With PBE, we obtain for Fe2SbF9 [C2, No. 5] a largest local moment of 3.82 Bohr magnetons, a magnetic polarization J of 0.00 T and an energy gain of the FM state over the most stable alternative spin configuration of -241 meV per magnetic atom.
Calculations on BeB2O3F2 [R3, No. 146] with PBE yield a crystallographic density D_x of 2.82 g/cm3, a decomposition energy (negative if stable) of 74 meV/atom and a cohesion energy of 6.12 eV per atom.
Calculations on K2CrCl4 [Cmce, No. 64] with r²SCAN+U+rVV10 yield a volume per atom of 26.9 Å³/atom.
With r²SCAN+rVV10, we obtain for Zr2SBr2 [R-3m] a crystallographic density D_x of 5.38 g/cm3, a cohesion energy of 5.18 eV per atom and an electronic density of states at the Fermi level N(E_F) of 0.30 per eV per atom.
Calculations on CoPd [P-6m2] with r2SCAN yield a crystallographic density D_x of 10.50 g/cm3, a decomposition energy (negative if stable) of 124 meV/atom, a cohesion energy of 4.31 eV per atom and an electronic density of states at the Fermi level N(E_F) of 0.94 per eV per atom.
With r²SCAN+U+rVV10, we obtain for Cs2CuFeCl6 [I4/mmm, No. 139] a largest local moment of 3.91 Bohr magnetons, a magnetic polarization J of 0.00 T and an energy gain of the FM state over the most stable alternative spin configuration of -80 meV per magnetic atom.
Calculations on WC-type TaC with r2SCAN yield an enthalpy of formation of -0.26 eV per atom. In experiments on TaC (Fm-3m), the formation enthalpy is -35 kcal/mol, or -0.759 eV/atom (298 K).
With r²SCAN+rVV10, we obtain for Sb2C4O3 [P-3, No. 147] a crystallographic density D_x of 3.83 g/cm3, a decomposition energy (negative if stable) of 106 meV/atom, a cohesion energy of 5.70 eV per atom and an electronic density of states at the Fermi level N(E_F) of 0.00 per eV per atom.
Calculations on Re3N [P-6m2, No. 187] (no spin) with r2SCAN yield a crystallographic density D_x of 19.46 g/cm3, a cohesion energy of 6.96 eV per atom and an electronic density of states at the Fermi level N(E_F) of 0.42 per eV per atom.
With r2SCAN, we obtain for LuMg2In [P4/mmm, No. 123] a crystallographic density D_x of 6.05 g/cm3, a decomposition energy (negative if stable) of 27 meV/atom, a cohesion energy of 2.82 eV per atom and an electronic density of states at the Fermi level N(E_F) of 0.48 per eV per atom.
With HSE06, we obtain for K2PdP2 [Cmcm, No. 63] a calculated energy band gap of 0.00 eV.
With r²SCAN+U, we obtain for BiCrO3 [Pnma, No. 62] an enthalpy of formation of -1.85 eV per atom.
With r2SCAN, we obtain for Bi2Ge2Te5 [P3m1, No. 156] a crystallographic density D_x of 6.84 g/cm3 and a cohesion energy of 2.77 eV per atom. In the lab, Bi2Ge2Te5 (trigonal, P-3m1) shows a density of 7.28 g/cm³ (87 K, calculated from lattice parameters).
With r2SCAN, we obtain for Rh2Ir2Pt2Al7 [R-3m, No. 166] a volume per atom of 14.3 Å³/atom.
Calculations on RbSb2O3I [R3m] with r²SCAN+rVV10 yield a magnetization M of 0.00 μB per atom.
With r2SCAN, we obtain for Tl3PS6 [C2, No. 5] an enthalpy of formation of -0.34 eV per atom.
Calculations on Ta2Cr3Fe [R-3m, No. 166] with PBEsol yield a crystallographic density D_x of 12.06 g/cm3 and an electronic density of states at the Fermi level N(E_F) of 1.41 per eV per atom.
With HSE06, we obtain for KNb2O3N [Pmm2, No. 25] a calculated energy band gap of 0.75 eV.
Calculations on TlAgF4 [I4/mcm, No. 140] with r2SCAN yield a volume per atom of 14.2 Å³/atom.
With r²SCAN+rVV10, we obtain for AcB2Cl [I4/mmm, No. 139] a volume per atom of 18.1 Å³/atom.
With GW (G0W0@r²SCAN), we obtain for Cs3ScCl6 [P2_1/c, No. 14] (start: r²SCAN) a calculated energy band gap of 7.72 eV.
With PBE, we obtain for Y2HgO4 [Fd-3m] a volume per atom of 16.2 Å³/atom.
Calculations on LiCoCl3 [R3c, No. 161] with r²SCAN+U+rVV10 yield a crystallographic density D_x of 3.06 g/cm3 and a decomposition energy (negative if stable) of 36 meV/atom.
Calculations on vacancy-ordered double perovskite K2PdCl6 [Fm-3m] with QSGW yield a calculated energy band gap of 4.23 eV.